Computed values

compound  symmetry  method  result
CoB2 (cobalt diboride)  #59  r2SCAN  volume 7.7 Å³ per atom
Li3Ba3Sm2ScO9  Pnma  r2SCAN+rVV10  formation energy -3.04 eV per atom